{"compound": "rhombohedral IrRbSe₂", "space_group": "R-3m, no. 166", "method": "PET-OMat-S+D3(BJ) (machine-learned potential)", "lowest zone-center optical phonon frequency (negative if imaginary) [cm⁻¹]": 72.78}
{"compound": "Mn2FeB2", "space_group": "Cmmm", "method": "PET-OMat-S (machine-learned potential)", "bulk modulus B [GPa]": 212}
{"compound": "trigonal Al₃InSb₄", "space_group": "P3m1, no. 156", "system": "biaxially strained by +2% in the (11-20) plane", "method": "HSE06", "calculated bandgap [eV]": 1.10}
{"compound": "trigonal Sc₂C (discandium carbide)", "space_group": "P-3m1, no. 164", "system": "biaxially strained by +1% in the (0001) plane", "method": "r²SCAN", "lattice strain Δd/d0 of the (0001) planes [%]": -0.191}
{"compound": "monoclinic Br₃Cl₅Sr₄", "space_group": "Pm, no. 6", "system": "under +5.4% shear between [100] and [010]", "method": "GGA-PBEsol", "total energy per atom referenced to zero strain [meV per atom]": 2.672, "shear component of the stress tensor [GPa]": 0.510}
{"compound": "tetragonal CN₂Nb₂Ti", "space_group": "I4/mmm, no. 139", "method": "HSE06", "density of states within about 0.2 eV of the Fermi energy [states/eV per atom]": 0.268}
{"compound": "FrCdCl3", "space_group": "Pm-3m", "method": "GGA-PBEsol", "remark": "without LO-TO splitting", "top zone-centre optical mode [cm⁻¹]": 227}
{"compound": "tetragonal CoScSi", "space_group": "P4/nmm, no. 129", "system": "in the unit cell of LuCoSi", "method": "r²SCAN", "calculated bandgap [eV]": 0.00}
{"compound": "orthorhombic AuSe₃SrY", "space_group": "Cmcm, no. 63", "method": "PET-OMAD-S (machine-learned potential)", "ΘD (elastic) [K]": 184.1}
{"compound": "monoclinic GeMoSi", "space_group": "C2/m, no. 12", "method": "HSE06", "density of states within about 0.2 eV of the Fermi energy [states/eV per atom]": 0.057}
{"compound": "orthorhombic AuCaTe₃Y", "space_group": "Cmcm, no. 63", "method": "BEEF-vdW", "volume per atom [A^3/atom]": 30.2}
{"compound": "monoclinic N₃W₂Zr", "space_group": "Cm, no. 8", "method": "SevenNet-0 (machine-learned potential)", "remark": "doubtful: it relaxed to a cell whose proportions differ from the given one's by over 8%; without LO-TO splitting", "top zone-centre optical mode [cm⁻¹]": 481}
{"compound": "tetragonal GeS₅Sr₄", "space_group": "I4, no. 79", "system": "at 2 GPa", "method": "GGA-PBEsol", "volume per atom [A^3/atom]": 24.7}
{"compound": "moganite (silicon(IV) oxide)", "system": "+1.5% (010) biaxial strain, out-of-plane dimension fixed", "experiment": "unstrained SiO2 (amorphous, vitreous silica): static permittivity = 3.8 (293 K)", "method": "r2SCAN+D3(BJ)-ATM", "static k value": 4.4}
{"compound": "rock-salt scandium monoselenide", "method": "r²SCAN", "density of states within about 0.2 eV of the Fermi energy [states/eV per atom]": 0.604, "avg. Fermi velocity vF [10⁵ m/s]": 6.645}
{"compound": "ScNiAs", "space_group": "F-43m", "method": "LDA", "elastic constant C44 [GPa]": 83.82, "νH": 0.259, "aggregate compressional wave velocity VP [km s⁻¹]": 6.214, "aggregate shear-wave velocity VS [km s⁻¹]": 3.542, "ΘD (elastic) [K]": 471.1}
{"compound": "rhombohedral AlBiO₃", "space_group": "R3c, no. 161", "system": "under +6.75% shear between [1-100] and [11-20]", "method": "GGA-PBEsol", "calculated bandgap [eV]": 2.52}
{"compound": "HfTiGe2O8", "space_group": "I-4", "system": "at 8 GPa", "method": "PBEsol+DMFT", "largest screened d-shell local moment in the paramagnetic phase [μ_B]": 0.047, "maximum instantaneous local moment of a d shell [μ_B]": 1.153}
{"compound": "orthorhombic Ba₄SSe₃", "space_group": "Pmmm, no. 47", "method": "r²SCAN", "directional harmonic mean hole mass ⟨1/mh*⟩⁻¹ [mₑ]": 0.554}
{"compound": "orthorhombic CuFe₂Pd₄Pt", "space_group": "Cmmm, no. 65", "method": "r²SCAN", "volume per atom [A^3/atom]": 14.1}
{"compound": "BaCaOTe", "space_group": "P63mc", "method": "BEEF-vdW", "volume per atom [A^3/atom]": 32.1}
{"compound": "orthorhombic As₃BiPd₄Zr₃", "space_group": "I222, no. 23", "method": "GGA-PBEsol", "remark": "doubtful", "orientationally averaged electronic relative permittivity εr,∞": 19.86, "mean long-wavelength refractive index": 4.456}
{"compound": "tetragonal CoPd₇", "space_group": "I4/mmm, no. 139", "method": "r²SCAN", "lattice constant a [Å]": 3.862, "c [Å]": 15.67, "ρ [g cm⁻³]": 11.43, "avg. NN distance rNN [Å]": 2.712}
{"compound": "tetragonal C₂NTaZr₂", "space_group": "I4/mmm, no. 139", "method": "MACE-MPA-0 (machine-learned potential)", "bulk modulus B [GPa]": 286}